1. Ge(111) with one H on each top Ge atom, etch step (*Ge)SiHCl2 + H(g) → *Ge• + SiH2Cl2(g) (H• breaking the last Si-Ge back bond, from the Si side), 1.25 nm² cell: r²SCAN+rVV10 (remark: its electronic state is in doubt; the saddle covers only a later part of the step) silicon-hydrogen distance in the transition-state geometry, for the bond that forms 1.48 angstrom, interatomic Si-Ge distance in the activated complex (bond cleaved by the reaction) 2.59 angstrom, lower bound on ν‡, the imaginary frequency at the saddle point 84 cm^-1